Ni adatom on Al-terminated D513 Ni2Al3(10-10), bulk-terminated, minimum-surface-energy termination; r2SCAN + transition-state theory with r2SCAN vibrations (remark: this method missed its lab check on pure metals' adatoms; a lower form of the defect may exist; uses lower magnetic states in which it wasn't relaxed); log10 of the defect diffusion coefficient along [010] in cm²/s at 300 °C -11.8; lg(δD) for surface mass transport parallel to [010], δD in cm³/s, T = 100 °C, stoichiometric crystal -39.9; lg(δD) for surface mass transport parallel to [010], δD in cm³/s, T = 300 °C, stoichiometric crystal -29.0; lg(δD) for surface mass transport parallel to [010], δD in cm³/s, T = 400 °C, stoichiometric crystal -26.0
reaction Al(CF3)3(g) + e⁻ → Al(CF3)2(g) + CF3⁺(g) + 2e⁻; ωB97M-V//ωB97X-D3(BJ) (remark: not checked against measurements); 0 K thermochemical limit for the reaction 12.22 eV
alpha-Al2O3 [R-3c], Ta on Al's site; DD-RSH-CAM (remark: a charge may not be stable; a further charge may be stable); q_min (lowest stable charge state) -4 e
Ga dangling bond backed by two As atoms and one O atom near the Al2O3 interface with the cation-terminated (001) face of In0.5Ga0.5As, 0.5 Å into the In0.5Ga0.5As from interface 2, the lower cation-terminated (001) face of In0.5Ga0.5As against Al2O3, total charge 0, reaction: Ga-H + H2O → Ga-OH + H2; hybrid DFT (HSE06) (remark: one path at one site in one model; an end point may not be fully relaxed; more than one step, with one saddle converged; the path dips below its end; the products have a lower arrangement; not checked against measurements); reverse activation energy 0.39 eV
reaction Al(CH3CH(CH2)CH3)2(acac)* → Al(CH3CH(CH2)CH3)(acac)* + CH3CH(CH2)CH3* on Al-terminated RuAl(100), acac: acetylacetonate; r2SCAN+rVV10//rev-vdW-DF2 (remark: the same calculation in rev-vdW-DF2 missed its lab check); activation energy from the adsorbed reactant 0.82 eV; apparent activation energy relative to the gas-phase reactant -2.09 eV
a-SiO2 with a surface OH coverage of 4.1 per nm², reaction O-H* + Ru(cymene)(chd) → O-Ru(cymene)(chd·H)* (Ru(cymene)(chd) = (1,3-cyclohexadiene)(p-cymene)ruthenium) at a full inhibitor layer of (dimethylamino)trimethylsilane (bound by SiMe3(NMe2) + H* → SiC3H9* + C2H7N; 2.8 per nm²), less one molecule per cell,, lateral cell area: 1.45 nm²; optB88-vdW//r2SCAN+rVV10 (remark: not checked against measurements; one patch of a glass that a learned potential made; the slab has a lower form); reaction energy from the separated reactants to the adsorbed products -0.44 eV
Al(CH3CH(CH2)CH3)(Me-amd)* → Al(Me-amd)* + CH3CH(CH2)CH3* on the Al/Sc-terminated Al3Sc(111) surface, Me-amd: N,N'-dimethylacetamidinate; harmonic transition-state theory on RPBE//rev-vdW-DF2; decadic logarithm of the forward rate coefficient in s⁻¹ at 200 °C 5.1; decadic logarithm of the forward rate coefficient in s⁻¹ at 300 °C 6.7; decadic logarithm of the forward rate coefficient in s⁻¹ at 400 °C 7.9; common logarithm of the rate constant of the back reaction in s⁻¹ per site, at 300 °C and unit coverages 11.4
amorphous Si3N4 with surface densities of 4.3 NH2 and 4.3 NH per nm², reaction N-H* + Zr(NMe2)4 → N-Zr(NMe2)3* + HNMe2 (Zr(NMe2)4 = tetrakis(dimethylamido)zirconium), supercell area 1.16 nm², p_gas = 10 Pa; transition-state theory on HSE06-D3(BJ)//r2SCAN+rVV10 (remark: r2SCAN+rVV10 missed its lab check on sticking probabilities; crowded by its periodic images; its edge-sharing tetrahedra may be unusually reactive; one patch of a glass that a learned potential made; the slab has a lower form); Arrhenius activation energy Ea with the adsorbed state as initial state, T = 250 °C 0.31 eV; log10(k/s⁻¹) from the adsorbed state at 250 °C 7.5; base-10 logarithm of the reactive sticking coefficient, 250 °C -1.7
bare Cu(111), reaction HfCp(NMe2)3 → Hf(C5H5)(NMe2)2* + NMe2* (HfCp(NMe2)3 = (cyclopentadienyl)tris(dimethylamido)hafnium) at a full inhibitor layer of pyridine (bound by pyridine → C5H4N* + ½ H2; 4.7 per nm²), less one molecule per cell,, 1.48 nm² cell; optB88-vdW//r2SCAN+rVV10 (remark: not checked against measurements; from a constrained structure, not a true saddle); energy of the transition state with respect to the separated reactants 1.93 eV; activation barrier from the adsorbed state 3.05 eV; change in transition-state energy due to the inhibitor (inhibited − uninhibited, most favorable site on each) 2.33 eV
low-density a-InGaZnO4 model with ρ = 5.24 g·cm⁻³, O atom (bonded to 1 In and 2 Zn; to 1 In and 3 Zn without the defect; 3.91 Å from the defect) at interstitial H (charge +1; as a hydroxyl; nearest metals Zn at 2.4 Å, Zn at 2.4 Å, In at 2.7 Å, In at 2.7 Å and In at 2.7 Å); LAK on r2SCAN geometries (remark: such values missed their lab check; a learned potential made the glass); ¹⁷O quadrupolar coupling constant C_Q 3.86 MHz
amorphous 1:1:2 indium-gallium-zinc oxide, In atom (neighbours O at 2.13, 2.14, 2.30, 2.33 and 2.35 Å; nearest metal Zn at 2.92 Å; 2.11 Å from the defect) with the most spin in its sphere at an O vacancy (charge +1; the missing O was bonded to 2 In and 2 Zn; nearest metals Zn at 2.0 Å, In at 2.1 Å, In at 2.3 Å, Zn at 2.4 Å and In at 3.2 Å); LAK on r2SCAN geometries (remark: a learned potential made the glass; this form is never the stable one in HSE06); spin-up minus spin-down s-electron count in the atomic PAW sphere 0.081 electrons; p contribution to the atom's net spin in its projector augmented-wave (PAW) sphere 0.053 electrons; on-site d spin population (PAW sphere) 0.002 electrons
half-reaction [Ru(OH)2(H2O)4]⁺(aq) + e⁻ → [Ru(OH)2(H2O)4](aq); LC-ωPBE-D3(BJ)/SMD//B3LYP-D4 with no outer waters and a literature proton hydration energy (remark: the same calculation in ωB97M-V/SMD missed its lab check; the method's mean absolute error on like measurements is 0.44 V); standard potential E° vs. SHE -0.98 V
gas-phase reaction Ni(CH2CHCH2)Cp → NiHCp + CH2CCH2; ωB97M-V//PBE0-D3(BJ) (remark: this method missed its lab check on main-group barriers; the saddle lies below the separated products; a bond opens before this saddle, over an unknown barrier; the products need a change of spin); transition-state enthalpy relative to reactants at 298 K, one step 145.7 kJ/mol
tetragonal Mo5Si3 [I4/mcm], substitutional Cl on the Si site, Si (4a) site; DFT (r2SCAN) (remark: not checked against measurements); formation energy above that of the most favorable Cl site, at the Mo-rich extreme where the formation energy of a native defect falls to zero 0.87 eV; formation energy above that of the most favorable Cl site, at the Si-rich extreme where the formation energy of a native defect falls to zero 2.49 eV; formation energy relative to the most stable Cl site, at the midpoint of the chemical potential range 1.08 eV
gaseous MoF2(OH), name: difluoro(hydroxo)molybdenum; ωB97M-V//ωB97X-D3(BJ) (remark: not checked against measurements; a ground state's spin is unsure); adiabatic electron affinity 0.97 eV; anion VDE 1.07 eV
vacuum-separated HfO2 (100) slab containing 6 cation planes and constructed from the antipolar orthorhombic structure (space group Pbca), 4 adsorbed H2O per face per 26 Å² surface unit cell, indices based on a 10.0 × 5.2 × 5.0 Å unit cell; r2SCAN+rVV10 (remark: not checked against measurements; some molecules are loosely bound and turn easily; sensitive to the arrangement of H); absolute difference in E_vac between the top and bottom surfaces 0.01 eV; ΔIP vs. bare film (bulk VBM reference, mean of both surfaces) -0.03 eV
the gas-phase dissociative ionization e⁻ + Mo(CO)2(N2) → Mo(CO)2⁺ + N2 + 2 e⁻; CCSD(T)//ωB97X-D3(BJ) (remark: not checked against measurements; some of this molecule's thresholds have a large triples correction); 0 K thermochemical limit for the reaction 8.07 eV
wurtzite GaN, substitutional P on the N site next to substitutional Fe on the Ga site, charge +1, C3v symmetry, atom: the defect's P, with 1 Fe and 3 Ga as neighbours; DFT (r2SCAN); largest principal self-force constant with all other atoms frozen 16.9 eV/Å²; intermediate principal value of the onsite force-constant tensor Φii (all other atoms clamped) 16.8 eV/Å²; lowest eigenvalue of the single-atom Hessian (all other atoms frozen) 16.6 eV/Å²
bare Mo(110), C atom (in CH3; bonded to 3 H, and to 3 Mo of the surface) of reacted SiMe3(NMe2) (split into C4H12NSi (on Mo) and CH3 (on Mo)), coverage 0.89 per nm²; PBEsol ΔSCF on r2SCAN+rVV10 geometries (remark: its lab check passed, but had no case like this; other products may be lower); C 1s BE (vs. EF, one-point calibration to experiment) 284.37 eV
monoclinic CoSb2, structure optimized with r2SCAN, axes chosen so that c > a > b; PBEsol + Boltzmann transport with a constant mean free path (remark: the same calculation in r2SCAN missed its lab check); 1/(e·abs(mean RH)) at 295 K 0.507 ×10²² cm⁻³; ratio of Hall mobility to mean free path (in nm) at 295 K 1.31 cm²/Vs
gas-phase dissociative ionization e⁻ + ZrCl2(OMe)2 → ZrCl2(OMe)⁺ + OCH3 + 2 e⁻; PBE0-D3(BJ)//ωB97X-D3(BJ) (remark: not checked against measurements); 0 K thermochemical limit for the reaction 11.86 eV
amorphous 10:1:1 indium-gallium-zinc oxide, O atom (neighbours Zn at 2.01 Å (which has 5 O), In at 2.12 Å (5 O), In at 2.19 Å (6 O), In at 2.24 Å (6 O); 2.55 Å from the defect) at an O vacancy holding one H (charge +1; as H on metal; the missing O was bonded to 4 In; nearest metals In at 2.0 Å, In at 2.3 Å, In at 2.6 Å, In at 2.7 Å and Ga at 3.4 Å); DFT (r2SCAN) (remark: such values missed their lab check; a learned potential made the glass); ¹⁷O quadrupolar coupling constant C_Q -1.37 MHz; asymmetry parameter of the nuclear quadrupole interaction 0.44
orthorhombic Nb3B4 [Immm], r2SCAN-relaxed structure, a < b < c; DFT-PBEsol; Sharvin conductance per unit area through the (111) plane 0.739 ×10¹⁵ S/m²
borosilicate glass with four B to 15 Si (modelled as Si30B8O72), reaction B-O + H2O → B-OH + H-O of one molecule with one B-O bond, at one 1.37 Å bond picked for a low product, with the attacked B bonded to 3 O, and the leaving O to 2 B at an angle of 130° to the bond, with the molecule beside it, before it reacts; r2SCAN+rVV10 (remark: the glass is a bond-switching model); B(attacked)–O(leaving) distance 1.41 angstrom; r(B_attacked–O_molecule) 1.72 angstrom; O–H distance (O from the molecule, H the transferred atom) 0.97 angstrom; d(O_leaving–H_transferred) 2.75 angstrom
gas-phase ion-pair formation e⁻ + SiMe(NC4H8) → Si(NC4H8)⁺ + CH3⁻ + e⁻, ligand: pyrrolidino; CCSD(T)//ωB97X-D3(BJ) (remark: not checked against measurements); 0 K thermochemical limit for the reaction 9.29 eV
WCl4/W(110); rev-vdW-DF2 (remark: this method missed its lab check); surface binding energy of the adsorbate, Eb (negative if bound) -5.45 eV; formation energy E_f with respect to solid tungsten and gaseous HCl and H2 -5.28 eV
non-crystalline HfSiO4, reaction Hf-O + H2 → Hf-H + H-O of one molecule with one Hf-O bond, one bond chosen for a low-lying TS, d(Hf–O) = 2.1 Å, ∠Hf–O–Hf = 97° and 108° from this bond, 5 O on the attacked Hf, 3 Hf on the leaving O; transition-state theory on r2SCAN+rVV10 (remark: not checked against measurements; a learned potential made the glass; may be several orders of magnitude too high; the search is unsure in glasses with a metal; rough, as the saddle's unstable mode wasn't resolved; the attacked bond doesn't fully break; no tunnelling or back reaction); log10 of the reaction rate constant k in s⁻¹ at 25 °C, starting from the molecular precursor state beside the bond -4.9; log10(r/s⁻¹) for the per-bond rate r at 25 °C and an equilibrium gas pressure of 1 bar -10.8
freestanding Ga2O3 membrane with (001) faces and 6 cation layers, taken from the β polymorph (C2/m), Miller indices referred to a 12.2 × 3.0 × 5.8 Å cell, 2×1 surface cell, 5 H2O adsorbed per 37 Å² cell on each surface; r2SCAN+rVV10 (remark: not checked against measurements); vertical distance from cation layer 1 to cation layer 2, counted from the surface and averaged over the upper and lower faces 2.721 angstrom; vertical distance from cation layer 2 to cation layer 3, counted from the surface and averaged over the upper and lower faces 2.931 angstrom; vertical distance from cation layer 3 to cation layer 4, counted from the surface and averaged over the upper and lower faces 2.710 angstrom
a regular As-As bond near the interface of Al2O3 on As-terminated GaAs(001), 1.0 Å into the GaAs from interface 1, the upper As-terminated (001) face of GaAs against Al2O3, total charge 0, reaction: As-As + H2O → As-OH + H-As; RPBE (remark: one path at one site in one model; an end point may not be fully relaxed; more than one step, with one saddle converged; not checked against measurements); forward barrier height 1.44 eV; reverse activation energy 0.29 eV
CF4 adsorbed on bare bixbyite-structured In2O3(111), molecularly adsorbed at 0.56 per nm²; r2SCAN+rVV10; net atoms-in-molecules (Bader) charge on the adsorbate -0.03 e; change in vacuum level on adsorption -0.18 eV
monoclinic HfZrO4 [Pc], H at an interstitial site next to substitutional Ti on the Hf site, ordered phase of the alloy, minimum-energy defect configuration at each q; DD-r2SCAN (remark: not checked against measurements); E(0/2-) - E_VBM 4.64 eV; pressure coefficient of ε(0/-2) − EV 10 meV/GPa; d[EC − ε(0/-2)]/dP 3 meV/GPa
InF3(01-12), reaction In* + F* + Si(CH3)3(OCH3)(g) → In(OCH3)* + SiF(CH3)3(g) at a top In atom (originally bonded to 6 F), 1.17 nm² cell; rev-vdW-DF2//r2SCAN+rVV10 (remark: not checked against measurements); reaction energy of the ligand uptake step -0.43 eV